Calculated properties

DFT-PBEsol predicts that rhombohedral MgInAlO4 [No. 160] has a directionally averaged long-wavelength refractive index of 1.908 and a n_e − n_o of -0.090. DFT-r2SCAN gives trigonal In2ScN3 [No. 164] a harmonic mean of the directional hole effective masses of 0.429 m0. PET-OMAD-S (machine-learned potential) predicts that rhombohedral MgCaO2 [No. 166] has an elastic stiffness constant C44 of 87.52 GPa, a VRH Poisson's ratio of 0.232, an isotropic aggregate V_P of 8.291 km s⁻¹, an isotropic aggregate V_S of 4.897 km s⁻¹ and a θ_D from elastic constants of 717.8 K. MS2 predicts that tetragonal AlB2N3 [No. 119] (biaxially strained by -0.8% in the (001) plane) has a V/N of 7.2 Å3/atom. DFT-r2SCAN gives Li4SeS [R-3m] (2 + 2 superlattice) a V/N of 16.6 Å3/atom. DFT-r2SCAN gives tetragonal Ti3HfCN3 [No. 99] (remark: doubtful: it includes the strain energy of another functional's geometry) a formation energy of -1.75 eV per atom. GLLB-SC predicts that tetragonal BaHI [No. 129] (cell parameters taken from BaFI) has a computed smallest direct gap of 4.702 eV. DFT-PBEsol predicts that rhombohedral KNbO3 [R3m] (-2.25% biaxial strain in the (0001) plane) has a strain along the (0001) plane normal of 1.566 %.